Simulation summary

| Formula | Symmetry | System | Method | Remark | Result | lab value |
|---|---|---|---|---|---|---|
| InAl₂P₂As | Imm2 | - | r2SCAN | - | B0 78 GPa | - |
| Mg₇YZn₅ | C2 | Ga-for-Zn substitution (Ga(Zn)) (12-fold site), 1/10 substitution | PET-OMat-S (machine-learned potential) | - | ΔE_sub -0.16 eV | - |
| GaAlSTe₂ | Cc | - | MS1 | - | electron effective mass 0.45 m_e | - |
| Al₂BAs₃ | - | slab model of the (010) surface, thickness: approx. 11 Å, indexing: ordered cell, substitution: Sb for outermost As | PBEsol | - | work function φ 3.89 eV | - |
| Sc₂Mn₂Ga₂C | C2/m | - | MACE-MPA-0 (machine-learned potential) | - | B0 96 GPa | - |
| NbWMo₂Si₈ | I4/mmm | - | LDA | - | density of states N(E) averaged over approximately EF ± 0.4 eV 0.236 states/eV per atom | - |
| In₂CrTeO₈ | Cmmm | - | r2SCAN | - | ΔHf -1.64 eV atom⁻¹ | - |
| FeRh2Sn | I4/mmm | (100) surface, 4.1 Å film | HSE03 | - | magnetic moment 1.21 μB per atom | - |
| AlSb(1 0 0) surface | P4₂/mnm | film thickness 11.2 Å | PET-MAD-S 1.6 (machine-learned potential) | - | E_surf 0.42 J m⁻² | - |
| wolframite-type ZnMoO₄ | - | P-for-O substitution (P(O)) (3-fold site), 1/32 substitution | r2SCAN | - | lattice parameter a 4.649 Å; cell parameter along the b axis 5.847 Å; cell length c 4.952 Å; mean dopant–neighbour distance over the 3 closest atoms 2.128 Å; relative change in mean atomic volume 2.794 % | - |
| Ga2Al2PSb2As | Pmm2 | - | PET-OMat-S (machine-learned potential) | - | volume per atom 26.0 Å³/atom | - |
| Rh₂Pd | I4/mmm | Ni-for-Rh substitution (Ni(Rh)), 1/18 substitution | PET-OMat-S (machine-learned potential) | - | ΔE_sub 0.10 eV | - |
| SbP | P1̄ | 2D form, 1 monolayer | rVV10 | doubtful | work function φ 4.55 eV | - |
| CdSbP | C2 | (100) surface, 6.6 Å film | HSE06 | - | ionization potential 4.64 eV | - |
| MgLaNiAl | - | slab model of the (110) surface, thickness: approx. 8 Å, indexing: ordered cell, substitution: Ga for outermost Al | PBEsol | - | average nearest-neighbour interatomic distance 2.527 Å; distance between the outermost atomic planes 6.883 Å; distance from a substituted site to the nearest host atom in the film 2.420 Å | - |
| Ca₂Ir₄ZnGa₃ | P4̄m2 | neutral Ir antisite on the Zn site (Ir(Zn)), 40-site supercell, all Δμ = 0 relative to the elemental phases | r2SCAN | - | formation energy E_f 1.23 eV | - |
| BaSrCrO4 | P21/m | - | PBEsol | without LO-TO splitting | maximum zone-center phonon frequency (no LO-TO splitting) 736 cm^-1 | - |
| TiWN | I41md | (110) surface, 6.0 Å film | v2-sregTM | - | density of states N(E) averaged over approximately EF ± 0.2 eV 0.812 states/eV per atom | - |
| Sr₂CaGa₂Ge₂ | Immm | neutral Ca antisite on the Sr site (Ca(Sr)), 35-atom supercell | HSE06 | - | density of states N(E) averaged over approximately EF ± 0.4 eV 0.240 states/eV per atom | - |
| Mg₂SbAsTe₄Br₂ | Cm | - | r2SCAN | doubtful | electron effective mass 0.34 m_e | - |
| NbCoC₂ | P4/mmm | - | PBEsol | - | density of states N(E) averaged over approximately EF ± 0.4 eV 0.606 states/eV per atom; Hill-averaged shear modulus GH 133.3 GPa; E_Hill 348.0 GPa; formation energy referenced to the Fm3̄m phases of NbC and CoC 192.6 meV per atom; Poisson's ratio (Voigt–Reuss–Hill average) 0.306; polycrystalline P-wave velocity 7.975 km s⁻¹ | - |
| HfTa₂NbC₄ | Pmm2 | neutral Ta monovacancy (V(Ta)) (site 1 of 2), 32-atom supercell | SOGGA | doubtful | density of states N(E) averaged over approximately EF ± 0.4 eV 0.267 states/eV per atom | - |
| NbRu3Ge2 | P4/mmm | (110) surface, 4.2 Å film | r2SCAN | - | E_surf 1.71 J m⁻² | - |
| MoO₂Cl₂ | Cc | 2D form, 1 monolayer | rVV10 | doubtful | directional harmonic mean hole mass ⟨1/mh*⟩⁻¹ 2.040 m_e | - |
| Cd2SeTe | Pmn21 | - | PBEsol | - | volume per atom 30.8 Å³/atom | - |
| Co₂VSiGe | Cmcm | - | HSE06 | doubtful: the cells may be in different spin or electronic states, so their differences needn't come from the stated change | ΔHf -0.13 eV atom⁻¹ | - |
| VNi14Ge | P4/mmm | neutral Ni vacancy (site 1 of 5), 32-atom cell | r2SCAN | doubtful | density of states N(E) averaged over approximately EF ± 0.4 eV 0.940 states/eV per atom; spin polarisation of the electronic states near the Fermi level -60.02 %; total spin magnetic moment of the cell 11.56 μ_B; largest local spin magnetic moment μ_spin 0.944 μ_B | - |
| NbNiSi | P4/nmm | In-for-Si substitution (In(Si)), 1/8 substitution | r2SCAN | - | density of states N(E) averaged over approximately EF ± 0.4 eV 0.691 states/eV per atom | - |
| NiSeS | - | N-for-S substitution (N(S)) in a sheet, 12.5% N-doped | PBEsol | - | work function φ 5.08 eV | - |
| Sn₃GeO₈(0 1 0) surface | Immm | film thickness 9.9 Å | LDA | - | electron affinity χ 6.95 eV | - |
| ZrPtZn | P6̄2m | - | PBEsol | - | C33 165.4 GPa; C44 71.62 GPa; highest Γ-point phonon frequency of the simulation cell 214.3 cm^-1; Poisson's ratio (Voigt–Reuss–Hill average) 0.356; polycrystalline P-wave velocity 4.488 km s⁻¹; speed of sound (shear waves, polycrystal) 2.122 km s⁻¹ | - |
| LiNbO3-type ZnSnO3 | R3c | Na substituting for Sn, 25% Na | HISS | doubtful: the cell isn't fully relaxed | calculated largest energy gap near the Fermi level 1.468 eV; calculated energy gap between occupied and unoccupied states 0.000 eV; total spin magnetic moment of the cell 3 μ_B; largest local spin magnetic moment μ_spin 0.629 μ_B | undoped ZnSnO3 (R3c): band gap 3.4 eV |